Computed values

| Formula | Symmetry | Theory | Sommerfeld coefficient [mJ/(mol K²)] |
|---|---|---|---|
| Ga3PtLa | I4mm | PBEsol with the coupling to phonons | 7.94 |
| ThAc3 | P4/mmm | PBEsol with the coupling to phonons | 40.68 |
| PdLaGe | I41md | PBEsol with the coupling to phonons | 7.16 |
| LiN | Pmmm | PBEsol with the coupling to phonons | 1.27 |
| Tl2Cu2Se3 | I4/mmm | PBEsol with the coupling to phonons | 16.18 |
| ThLa2 | I4/mmm | PBEsol with the coupling to phonons | 13.88 |
| TlHgNa4Sb | R3m | PBEsol with the coupling to phonons | 8.82 |
| Hf2Ta5Pd | P4/mmm | PBEsol with the coupling to phonons | 32.90 |
| Li2CuAl | F-43m | PBEsol with the coupling to phonons | 4.10 |
| Ag2Sr | Imma | PBEsol with the coupling to phonons | 2.93 |
| SrPdH2 | P4/mmm | PBEsol with the coupling to phonons | 3.19 |
| AgSeS | Pmn21 | PBEsol with the coupling to phonons | 4.77 |
| Ga2In2Ra | I4/mmm | PBEsol with the coupling to phonons | 3.21 |
| AuIrSc2 | Fm-3m | PBEsol with the coupling to phonons | 7.72 |
| NbTaC2 | R-3m | PBEsol with the coupling to phonons | 5.39 |
| CrB-type HfAl | Cmcm | PBEsol with the coupling to phonons | 3.73 |